{"compound": "Cd4Mg2S3Se3", "space_group": "P3m1, no. 156", "system": "neutral S-site vacancy (next to 3 Cd and 1 Mg), supercell of 36 atoms", "method": "HSE06", "average outward relaxation of the first-neighbor shell around the defect [angstrom]": -0.289, "largest host-atom relaxation distance [angstrom]": 0.334}
{"compound": "Zn2Mg2CsAs3", "space_group": "P-4m2, no. 115", "system": "neutral As-site vacancy (4-fold site), supercell of 32 atoms", "method": "r2SCAN", "average outward relaxation of the first-neighbor shell around the defect [angstrom]": -0.152, "largest host-atom relaxation distance [angstrom]": 0.253}